Simulation summary

nickel ditelluride (0001)/SrGa2Te4(010) by r²SCAN+rVV10 (remark: this method failed a lab check: work of separation) -> ideal work of separation (W_sep) 0.387 J/m²
NdZn(111)/potassium oxide (111) by r²SCAN+rVV10 (remark: this method failed a lab check: work of separation) -> ideal work of separation (W_sep) 1.03 J/m²
Fd-3m HfMo2(110) on P63/mcm Ti5Si3(10-10) by r²SCAN+rVV10 -> ideal work of separation (W_sep) 5.73 J/m², smallest cross-interface atomic separation 2.42 Å, contact potential difference (CPD) 0.0527 eV
molybdenum monocarbide (11-20)/MgPSe3(0001) by r²SCAN+rVV10 (remark: this method failed a lab check: work of separation) -> ideal work of separation (W_sep) 1.31 J/m²
platinum(111)/tin tungstate (010) by r²SCAN+rVV10 (remark: this method failed a lab check: work of separation) -> ideal work of separation (W_sep) 1.46 J/m²
I4/mmm In(101) on Pnma BeAl2O4(101), fit 2 by r²SCAN+rVV10 (remark: this method failed a lab check: work of separation) -> ideal work of separation (W_sep) 0.718 J/m²
calcium oxide (100)/sodium fluoride (100) by r²SCAN+rVV10 -> ideal work of separation (W_sep) 0.286 J/m², smallest cross-interface atomic separation 2.65 Å, interface dipole Δ 0.392 eV
Zr5Te4(100)/Y3Ge4(001) by r²SCAN+rVV10 -> ideal work of separation (W_sep) 0.989 J/m², smallest cross-interface atomic separation 2.71 Å, contact potential difference (CPD) 0.632 eV
P21/m Zn3Mo2O9(001) on P2/c LuTaO4(010) by r²SCAN+rVV10 -> ideal work of separation (W_sep) 1.14 J/m², smallest cross-interface atomic separation 2.23 Å, interface dipole Δ -0.760 eV
indium(110)/titanium nitride (100) by r²SCAN+rVV10 -> ideal work of separation (W_sep) 0.929 J/m², smallest cross-interface atomic separation 2.63 Å, contact potential difference (CPD) 1.24 eV
platinum diselenide (0001)/aluminum(111) by r²SCAN+rVV10 -> ideal work of separation (W_sep) 0.697 J/m², smallest cross-interface atomic separation 2.63 Å, contact potential difference (CPD) 0.835 eV
pentatungsten trisilicide (110)/HoRh(110) by r²SCAN+rVV10 -> ideal work of separation (W_sep) 3.52 J/m², smallest cross-interface atomic separation 2.65 Å, contact potential difference (CPD) 0.990 eV
tin disulfide (0001)/Ba3P14(10-1) by r²SCAN+rVV10 -> ideal work of separation (W_sep) 0.255 J/m², smallest cross-interface atomic separation 2.11 Å, interface dipole Δ 1.13 eV
V2GaC(0001)/ruthenium(10-11), coincidence cell 2 by r²SCAN+rVV10 -> ideal work of separation (W_sep) 6.36 J/m², smallest cross-interface atomic separation 2.34 Å, contact potential difference (CPD) -0.224 eV
P4mm BaTiO3(110) on Imma NiFe2O4(100) [spinel (110)] by r²SCAN+rVV10 -> ideal work of separation (W_sep) 2.56 J/m², smallest cross-interface atomic separation 1.89 Å, interface dipole Δ -0.937 eV
hexagonal niobium nitride (10-10)/Zr2InN(0001) by r²SCAN+rVV10 -> ideal work of separation (W_sep) 4.41 J/m², smallest cross-interface atomic separation 2.07 Å, contact potential difference (CPD) 1.05 eV